Computed values

Q: What does r²SCAN give for the neutral Al vacancy (site 1 of 2) in monoclinic ordered AlTa0.5Nb0.5O4 (Cm) (36-atom cell, from the pure elements)?
A: The defect formation enthalpy ΔH_f is 13.66 eV.